Calculated properties

At the DFT (PBEsol) level, Zr substituting for Hf in Hf2CoAl8 (P4/mmm) (1 in 8) shows an electronic DOS in a window of about ±0.4 eV centered on the Fermi energy of 0.383 states/eV per atom.

At the r2SCAN meta-GGA level, Ga4PBiSb2 (No. 111) shows an electronic DOS in a window of about ±0.4 eV centered on the Fermi energy of 0.047 states/eV per atom, a G_VRH of 34.68 GPa, a Young's modulus (Voigt–Reuss–Hill average) of 86.16 GPa, an E_mix (ref. Ga4PBi3 and Ga4PSb3, both P-43m) of 4.888 meV per atom, a Poisson's ratio νH in the Hill approximation of 0.242 and an aggregate compressional wave velocity VP of 4.185 km s⁻¹.

At the HSE12s level, MgMnSTe (Pmc21) shows a magnetic moment per atom of 1.25 μ_B/atom.

According to PET-OMAD-S (machine-learned potential), KCuCl2(11-20) (No. 166) (9.7 Å film) has a surface energy σ of 0.10 J m⁻².